Q: What does r2SCAN meta-GGA give for an O atom (bonded to 2 In and 1 Zn; 2.80 Å from the defect) at interstitial H (charge -1; as a hydroxyl; nearest metals Ga at 2.2 Å, Zn at 2.4 Å, In at 2.7 Å, Ga at 2.8 Å and Zn at 2.9 Å) in low-density a-InGaZnO4 model with ρ = 5.53 g·cm⁻³ (remark: not checked against measurements; a learned potential made the glass; metals trap two of the electrons, and in HSE06 such forms are almost never as stable as charge +1; includes a lasting rearrangement of the glass; without the cell's charged background, about 0.2 eV higher per unit of positive charge; with the core hole its sign may differ)?
A: The initial-state O 1s binding-energy shift (relative to its element's mean in the defect-free film) is -0.44 eV and the initial-state O 1s binding-energy shift (relative to the same atom without the defect) is 0.05 eV.

Task: estimate the r2SCAN meta-GGA result for an O atom (bonded to 2 Ga and 1 Zn; 2.82 Å from the defect) at an O vacancy (charge +2; the missing O was bonded to 1 Ga and 2 Zn; nearest metals Ga at 2.3 Å, Zn at 2.9 Å, Ga at 2.9 Å, Zn at 2.9 Å and Ga at 3.3 Å) in amorphous Ga-Zn mixed oxide with a molar Ga-to-Zn ratio of 5:1 (remark: not checked against measurements; a learned potential made the glass; without the cell's charged background, about 0.2 eV higher per unit of positive charge; with the core hole its sign may differ).
Answer: initial-state O 1s binding-energy shift (relative to its element's mean in the defect-free film) 0.10 eV and initial-state O 1s binding-energy shift (relative to the same atom without the defect) 0.37 eV